hexagonal Ti2AlN [No. 194], vacancy-assisted vanadium migration, substitutional on the Al site, paired with V_Al by RPBE on r2SCAN geometries => V magnetic moment at the saddle point 1.44 μB
cubic elemental silicon [No. 227], V substituting for Si at the (111) coherent twin boundary, q = +1 by r2SCAN (remark: the charge may not stay on the guest; the cell has no gap, so the charge may not stay on the guest) => magnetic moment of V at the site nearest the fault plane 1.30 μB, μ(V) far from the fault 1.23 μB
cubic copper [No. 225], pair of substitutional vanadium (replacing copper) and interstitial oxygen atoms, 108-site supercell, pair separation 3.01 Å, 3 common host neighbors, O coordinated by 6 Cu by r2SCAN => V site moment, m(V) 2.19 μB, O site moment, m(O) 0.01 μB
hexagonal tantalum diboride [No. 191], vacancy-assisted vanadium migration, substitutional on the Ta site, paired with V_Ta by PBEsol on r2SCAN geometries => magnetic moment of V in the lowest-energy state 0 μB
tetragonal Nb4N3 [No. 139], vacancy-assisted vanadium migration, substitutional on the Nb site, paired with V_Nb by optB86b-vdW on r2SCAN geometries => magnetic moment of V in the lowest-energy state 0.38 μB
tetragonal dititanium nitride [No. 136], vacancy-assisted vanadium migration, substitutional on the Ti site, paired with V_Ti by PBEsol on r2SCAN geometries => V magnetic moment at the saddle point 0 μB